First-principles data

Q: What does PET-OMAD-S (machine-learned potential) give for Mo<sub>5</sub>Ta (Cmmm, no. 65) (-1% biaxial strain in the (001) plane) (remark: without LO-TO splitting)?
A: The highest optical phonon frequency at Γ is 262 cm-1.